First-principles data

We ran DFT-PBE on trigonal O6 Sc1 Ti2 Y1 [P-3m1] and found that its magnetic moment is 0.1 μB/atom.
We ran DFT-r2SCAN on trigonal Mo2 W1 [P-3m1] ((0001) plane strained biaxially by +1%, remaining dimensions unchanged) and found that its ⟨d<sub>NN</sub>⟩ is 2.737 angstrom, its shortest W–neighbor distance in the first coordination shell is 2.737 angstrom and its longest center-to-vertex distance in the W coordination polyhedron is 2.764 angstrom.